Calculated properties

| Crystal | Symmetry | Case | Method | ∫(ρ↑ − ρ↓) dV over the atom's Voronoi cell [electrons] |
|---|---|---|---|---|
| diamond cubic Si | - | substitutional vanadium, charge -1, spin 1, about Td symmetry, nucleus: V with 4 Si at 2.44 to 2.45 Å, part of the defect and with the most spin | r2SCAN on HSE06 geometries | 2.055 |
| α-quartz O<sub>2</sub>Si | - | native O interstitial, charge +1, spin 1/2, about C1 symmetry, nucleus: Si with 4 O at 1.60 to 1.63 Å, 4.03 Å from the atom with the most spin | DD-PBE0 on HSE06 geometries | 0.000 |
| 4H-CSi | P6<sub>3</sub>mc | complex formed by an O atom occupying a C lattice site and the F interstitial, 4H polytype, charge 0, spin 1/2, on the quasi-cubic site of C, about Cs symmetry, nucleus: Si with 3 C at 1.84 to 1.85 Å and 1 F at 1.98 Å, with the most spin | DD-PBE0 on HSE06 geometries | 0.296 |
| beta-Si3N4 | P63/m | interstitial Ta, charge +2, spin 3/2, about S6 symmetry, nucleus: Si with 4 N at 1.70 to 1.78 Å, 2.85 Å from the atom with the most spin, mean of 6 alike | r2SCAN on HSE06 geometries | 0.027 |
| monoclinic HfO2 | P21/c | In on Hf's site next to a vacancy of O, charge -2, spin 1/2, on the O site with 3 Hf at a mean 2.08 Å, about C1 symmetry, nucleus: Hf with 7 O at 2.08 to 2.23 Å, 3.33 Å from the atom with the most spin | PBEsol on HSE06 geometries | 0.097 |